First-principles data

ordered Al0.5Ga0.5As [#8], Cm-ordered, unlike-pair fraction 50% by DFT-PBEsol -> volume 23.0 Å³/atom
CaVAsBr [Pmm2] by DFT-PBEsol -> volume 24.0 Å³/atom